DFT results

[GGA-PBEsol] Te2Nb2O9 (space group Fdd2): crystallographic density Dx = 5.359 g/cm^3, mean nearest-neighbor separation = 1.874 Å, lattice constant a = 7.032 Å, cell parameter along the b axis = 28.78 Å, cell length c = 7.166 Å, mean distance between the niobium site and the 5 closest atoms = 1.945 Å
[r²SCAN] BiAlO₃ (space group Imma, no. 74): crystallographic density Dx = 8.753 g/cm^3, mean nearest-neighbor separation = 2.015 Å, lattice constant a = 5.326 Å, cell parameter along the b axis = 7.527 Å, cell length c = 5.375 Å, mean distance between the bismuth site and the 5 closest atoms = 2.427 Å [expt.: BiAlO3 (perovskite, R3c): density = 8.201 g/cm³ (from unit-cell volume)]